ScCdInO4(11-20) surface (space group R3m, rhombohedral), d_slab = 5.2 Å | PBE | CBM depth below vacuum: 4.08 eV
CrB, (001) film, about 9 Å thick, with Nb for the outermost Cr | optB86b-vdW | electronic density of states near the Fermi level (within about 0.2 eV): 0.737 states/eV per atom